Calculated properties

HSE06 run on Cs2NbI4F2 (I4/mmm) finished: calculated E_g^dir = 2.73 eV
HSE06 run on Ni3Ti3Te2O16 (Cm) finished: calculated E_g^dir = 1.64 eV, calculated E_g^SOC = 1.64 eV
HSE06 run on C20H34N2NiO4P2S4 (P-1) finished: calculated E_g^dir = 3.68 eV
HSE06 run on LiIn3As2Se2 (P-4m2) finished: calculated E_g^dir = 1.15 eV, calculated E_g^SOC = 1.05 eV
HSE06 run on Na2La2PaSe6 (C2/m) finished: calculated E_g^dir = 2.06 eV
HSE06 run on BaCaSn (Pnma) finished: calculated E_g^dir = 0.69 eV, calculated E_g^SOC = 0.58 eV, calculated lowest direct energy gap with spin–orbit effects = 0.61 eV
r2SCAN+U run on Cu3Fe2(SeO3)6 (P21/c) finished: calculated E_g^dir = 1.92 eV
HSE06 run on KLiInBr3 (P21/m) finished: calculated E_g^dir = 3.86 eV, calculated E_g^SOC = 3.74 eV